Simulation summary

crystal & symmetry & theory & theoretical band gap [eV] \\
\hline
TiRuPtAl & F-43m & HSE06 & 0.00 \\